gaseous ZnMe(SiH3), name: methyl(silyl)zinc by binary-encounter-Bethe (BEB) theory on Hartree-Fock orbitals with an ωB97M-V threshold (remark: not checked against measurements) → peak electron-impact total ionization cross section (TICS) 10.5 Å², E(σ_max) for electron-impact ionization 67 eV
the reaction AlH2F* → AlHF* + H* on Al/Rh-terminated RhAl(110) by optB88-vdW//rev-vdW-DF2 (remark: the same calculation in rev-vdW-DF2 missed its lab check) → forward barrier Ea,fwd, referenced to the adsorbed reactant 0.02 eV, apparent activation energy relative to the gas-phase reactant -2.84 eV
ion-pair process e⁻ + InH3(PH3) → [InH3]⁻ + [PH3]⁺ + e⁻ (gas phase) by r2SCAN-D4//ωB97X-D3(BJ) (remark: not checked against measurements) → 0 K thermochemical limit for the reaction 9.45 eV
RuCpEt(CO)2 adsorbed on amorphous Al2O3 with 7.2 OH per nm², undissociated, 0.90 molecules/nm² by HSE06-D3//r2SCAN+rVV10 (remark: not checked against measurements; one small patch, and a learned potential made the glass; the surface is metastable, as it has a lower form) → E_ads (negative for stable adsorption) -1.07 eV
non-crystalline In–Ga–Zn oxide with [In]:[Ga]:[Zn] = 3:1:1, Ga atom (bonded to 5 O at 1.86 to 2.13 Å), no defects, quench #1 by HSE06 on r2SCAN geometries (remark: such values missed their lab check; a learned potential made the glass) → gallium-71 quadrupolar coupling C_Q 12.1 MHz
amorphous Si3N4 with surface densities of 4.3 NH2 and 4.3 NH per nm², reaction N-H* + Hf(NEtMe)4 → N-Hf(NEtMe)3* + HNEtMe (Hf(NEtMe)4 = tetrakis(ethylmethylamido)hafnium) at a full inhibitor layer of acetylacetone (enol) (bound by Hacac + NH2* → C5H7O2* + NH3; 3.4 per nm²), lateral cell area 1.16 nm², under 10 Pa of gas by transition-state theory on ωB97M-V//r2SCAN+rVV10 (remark: not checked against measurements; from a constrained structure, not a true saddle; its edge-sharing tetrahedra may be unusually reactive; one patch of a glass that a learned potential made; the slab has a lower form; with estimated vibrations) → decadic logarithm of the rate coefficient in s⁻¹ for reaction out of the adsorbed state at 250 °C -59.8
the gas-phase dissociation HfCl4(PMe3)⁺ → HfCl4⁺ + PMe3 by ωB97M-V//ωB97X-D3(BJ) (remark: not checked against measurements) → dissociation energy at 0 K 3.99 eV
non-crystalline In–Ga–Zn oxide with [In]:[Ga]:[Zn] = 4:2:3, O atom (bonded to 2 In and 2 Zn; 2.72 Å from the defect) at an O vacancy holding two H (charge +2; as one H on metal and a hydroxyl; the missing O was bonded to 3 In and 1 Zn; nearest metals In at 2.0 Å, Zn at 2.1 Å, In at 2.3 Å, In at 2.7 Å and Ga at 3.1 Å) by LAK on r2SCAN geometries (remark: such values missed their lab check; a learned potential made the glass) → oxygen-17 quadrupolar coupling C_Q 2.59 MHz
gas-phase reaction Hf(MeCp)2(CH3)2 + cyclo[NHSiH2NHSiH2] → Hf(cyclo[NSiH2NHSiH2])(MeCp)(CH3)2 + MeCpH, second reactant: a molecular model of a silazane ring of two Si; surface modeled: silicon nitride; MeCpH: 1-methylcyclopentadiene by ωB97X-D3(BJ) → length of the newly formed Hf–N bond in the first product 2.03 angstrom, BO_Mayer(Hf–N) of the new bond in product 1 0.96, Hirshfeld charge of Hf in the first product 0.67 e, interatomic distance R(H-C) of the newly created bond in the second product 1.11 angstrom, Mayer bond order of the new H-C bond in the second product 0.92
otherwise adsorbate-free Si(001)-2×1 at −3.0% in-plane strain, reaction SiH2Cl* → SiH2* + Cl* (decomposition of an adsorbed fragment; the group's Cl moves to a surface Si atom that is three or more bonds from its site, and its Si atom bonds to a surface Si atom that is two bonds from its site) at the two atoms of one dimer (Si-SiH2Cl and Si-Cl), 2.22 nm² simulation cell by rev-vdW-DF2//r2SCAN+rVV10 (remark: r2SCAN+rVV10 missed its lab check on barriers; a state with two lone dangling bonds may have a lower, spin-polarized form) → activation energy Ea 0.46 eV, reverse activation energy 0.73 eV
the reaction N2* → 2 N* on Ru(0001) precovered with 11.8 O per nm², 1.02 nm² cell by r2SCAN+rVV10//rev-vdW-DF2 (remark: the same calculation in rev-vdW-DF2 missed its lab check on clean surfaces' barriers) → forward barrier Ea,fwd, referenced to the adsorbed reactant 3.21 eV, transition-state energy relative to the separately adsorbed products 2.21 eV, apparent activation energy relative to the gas-phase reactant 2.80 eV, ΔΔE_TS (covered − clean, each vs. gas phase) 2.19 eV
gas-phase reaction GaMe2(NiPr2) → GaHMe2 + iPrN=CMe2 by r2SCAN-D4//PBE0-D3(BJ) (remark: not checked against measurements) → ΔH^‡(298 K), single step 118.1 kJ/mol